DFT results

| formula | space group | case | theory | remark | result |
|---|---|---|---|---|---|
| beta-Si3N4 | P63/m | Nb on Si's site | r2SCAN with HSE06 band edges | less sure for a partly filled d or f shell; the host's gap may be too narrow; this method missed its lab check | transition level ε(+1/0) measured from the VBM 2.74 eV; transition level ε(+1/0) measured down from the CBM 3.03 eV; transition level ε(0/-1) measured from the VBM 4.05 eV; transition level ε(0/-1) measured down from the CBM 1.72 eV; transition level ε(-1/-2) measured from the VBM 5.19 eV; transition level ε(-1/-2) measured down from the CBM 0.57 eV |
| monoclinic zirconia | - | Re substitutional on Zr (Re(Zr)) | DD-RSH-CAM | spin-orbit coupling matters here, and is left out; less sure for a partly filled d or f shell | transition level ε(0/-1) measured from the VBM 5.34 eV; transition level ε(0/-1) measured down from the CBM 0.95 eV |
| diamond-cubic Ge | Fd-3m | N on Ge's site, in its lowest form at each charge | DFT-HSE06 | - | transition level ε(0/-1) measured from the VBM 0.38 eV; pressure coefficient of ε(0/-1) − EV 21 meV/GPa; ∂(E_CBM − ε(0/-1))/∂P 30 meV/GPa |
| Al_S point defect in suspended monolayer 2H-MoS2 | - | - | r2SCAN+rVV10 | such values missed their lab check | transition level ε(-1/-2) measured from the VBM 2.34 eV; transition level ε(-1/-2) measured down from the CBM -0.57 eV; charge-state transition energy E(-1/-2) on the absolute vacuum scale -3.82 eV |